Simulation summary

* monoclinic La<sub>4</sub>Y<sub>2</sub>O<sub>9</sub> (#12), biaxial ε<sub>∥</sub> = -1.5%, (001) plane: PET-OMat-S (machine-learned potential) energy relative to the unstrained cell 5.209 meV/atom, mean in-plane stress, positive in tension -3.606 GPa
* orthorhombic MnCoP (#62), biaxial ε<sub>∥</sub> = -1%, (100) plane: PET-OMat-S (machine-learned potential) energy relative to the unstrained cell 2.538 meV/atom, mean in-plane stress, positive in tension -3.658 GPa
* orthorhombic NbVO<sub>5</sub> (#31), -1% uniaxial strain parallel to [010]: PBE energy relative to the unstrained cell 0.468 meV/atom, uniaxial stress, positive in tension -0.842 GPa
* orthorhombic Zr<sub>3</sub>N<sub>2</sub>O<sub>3</sub> (#36), biaxial ε<sub>∥</sub> = +2%, (100) plane: MACE-MPA-0 (machine-learned potential) energy relative to the unstrained cell 7.913 meV/atom, mean in-plane stress, positive in tension 4.183 GPa
* AgLiTaNbO6 (R3), +2% uniaxial strain along [0001]: PBE energy relative to the unstrained cell 2.203 meV/atom, uniaxial stress, positive in tension 3.171 GPa
* orthorhombic FeCoPt (#44), uniaxial ε_[010] = +2%, ε<sub>⊥</sub> = 0: CHGNet 0.3.0 (machine-learned potential) (remark: doubtful: it relaxed to a cell whose proportions differ from the given one's by over 8%) energy relative to the unstrained cell 1.846 meV/atom, uniaxial stress, positive in tension 2.342 GPa
* orthorhombic WMo<sub>3</sub>S<sub>8</sub> (#25), biaxially strained by +2% in the (010) plane, cell otherwise fixed: rev-vdW-DF2 energy relative to the unstrained cell 12.04 meV/atom, mean in-plane stress, positive in tension 5.195 GPa
* rhombohedral AgIn (#166), biaxial ε<sub>∥</sub> = +3%, (0001) plane: PET-MAD-S 1.6 (machine-learned potential) energy relative to the unstrained cell 7.126 meV/atom, mean in-plane stress, positive in tension 1.885 GPa
* trigonal InGa<sub>3</sub>N<sub>4</sub> (#156), biaxial ε<sub>∥</sub> = -0.5%, (0001) plane: PBEsol energy relative to the unstrained cell 0.759 meV/atom, mean in-plane stress, positive in tension -1.797 GPa
* hexagonal FePtAs (#189), biaxially strained by -3.6% in the (0001) plane, cell otherwise fixed: PBE (remark: doubtful) energy relative to the unstrained cell 45.58 meV/atom
* aluminum arsenide, biaxial ε<sub>∥</sub> = +0.75%, (001) plane: PBEsol energy relative to the unstrained cell 0.821 meV/atom, mean in-plane stress, positive in tension 0.785 GPa
* ordered Ba0.5Sr0.5HfO3 (P4/mmm), +4.5% shear deformation between [110] and [001]: PBE energy relative to the unstrained cell 7.803 meV/atom, shear stress 3.846 GPa
* monoclinic SnSi<sub>2</sub>O<sub>6</sub> (#5), uniaxial ε_[100] = +1%, ε<sub>⊥</sub> = 0: rigid-ion Morse (force field) energy relative to the unstrained cell 0.226 meV/atom, uniaxial stress, positive in tension 0.535 GPa
* TaMoN (P4/nmm), +1.6% uniaxial strain along [100]: PET-MAD-S 1.6 (machine-learned potential) energy relative to the unstrained cell 3.105 meV/atom, uniaxial stress, positive in tension 5.047 GPa
* trigonal SnGe<sub>7</sub>Si<sub>4</sub> (#156), biaxially strained by +3% in the (0001) plane, cell otherwise fixed: PBEsol energy relative to the unstrained cell 20.96 meV/atom, mean in-plane stress, positive in tension 4.717 GPa
* rhombohedral SiGe (#166), biaxial ε<sub>∥</sub> = -0.5%, (11-20) plane: GFN1-xTB (tight binding) energy relative to the unstrained cell 0.552 meV/atom, mean in-plane stress, positive in tension -0.756 GPa
* hexagonal CsBa<sub>2</sub>PI<sub>2</sub> (#187), under +1.12% shear between [0001] and [11-20]: PBE+D3 energy relative to the unstrained cell 0.198 meV/atom, shear stress 0.127 GPa
* Heusler Ni2MnSn (Fm-3m), -1.6% biaxial strain in the (111) plane: MACE-MPA-0 (machine-learned potential) energy relative to the unstrained cell 6.940 meV/atom, mean in-plane stress, positive in tension -5.074 GPa
* MoP2 (C2/m), -1.5% biaxial strain in the (001) plane: PET-OMAD-S (machine-learned potential) energy relative to the unstrained cell 7.091 meV/atom, mean in-plane stress, positive in tension -5.508 GPa
* orthorhombic Ga<sub>3</sub>AlAs<sub>4</sub> (#38), -1.5% uniaxial strain parallel to [001]: GFN1-xTB (tight binding) energy relative to the unstrained cell 0.839 meV/atom, uniaxial stress, positive in tension -0.768 GPa
* monoclinic NiAuIn<sub>2</sub> (#10), biaxial ε<sub>∥</sub> = -1.5%, (100) plane: PBEsol (remark: doubtful) energy relative to the unstrained cell 2.882 meV/atom
* rhombohedral Co<sub>2</sub>PtNi<sub>2</sub> (#166), biaxially strained by +1.6% in the (0001) plane, cell otherwise fixed: PBEsol (remark: doubtful) energy relative to the unstrained cell 10.36 meV/atom
* hexagonal K<sub>6</sub>ZnSe<sub>4</sub> (#186), biaxial ε<sub>∥</sub> = -0.75%, (0001) plane: PET-OMat-S (machine-learned potential) energy relative to the unstrained cell 0.433 meV/atom, mean in-plane stress, positive in tension -0.281 GPa
* cubic ZrW<sub>2</sub> (#227), biaxially strained by +2.25% in the (001) plane, cell otherwise fixed: EAM (force field) energy relative to the unstrained cell 27.68 meV/atom, mean in-plane stress, positive in tension 10.11 GPa
* Fe2Pt3Ni3 (C2/m), +2% biaxial strain in the (001) plane, other dimensions held: MACE-MPA-0 (machine-learned potential) energy relative to the unstrained cell 14.76 meV/atom, mean in-plane stress, positive in tension 8.453 GPa
* Ti3Mo3Co7 (R3m), +1.5% biaxial strain in the (11-20) plane: PBEsol (remark: doubtful) energy relative to the unstrained cell 7.387 meV/atom
* tetragonal Ca<sub>2</sub>ScVO<sub>6</sub> (#87), biaxial ε<sub>∥</sub> = +1%, (001) plane: LDA energy relative to the unstrained cell 2.069 meV/atom, mean in-plane stress, positive in tension 3.028 GPa
* MoSSe (P-6m2), -0.5% uniaxial strain along [11-20]: GFN1-xTB (tight binding) energy relative to the unstrained cell 0.192 meV/atom, uniaxial stress, positive in tension -0.642 GPa
* LuSbAs (C2), -3% uniaxial strain along [010]: PET-OMat-S (machine-learned potential) energy relative to the unstrained cell 11.07 meV/atom, uniaxial stress, positive in tension -5.185 GPa
* kesterite CZTSe, biaxially strained by +2% in the (001) plane, cell otherwise fixed: PBEsol energy relative to the unstrained cell 7.826 meV/atom, mean in-plane stress, positive in tension 2.667 GPa
* orthorhombic BST50 (#38), biaxial ε<sub>∥</sub> = -1.2%, (001) plane: r2SCAN energy relative to the unstrained cell 4.264 meV/atom, mean in-plane stress, positive in tension -4.683 GPa
* rhombohedral CaHfO<sub>2</sub>F<sub>2</sub> (#160), -0.8% uniaxial strain parallel to [11-20]: LDA energy relative to the unstrained cell 0.482 meV/atom, uniaxial stress, positive in tension -1.504 GPa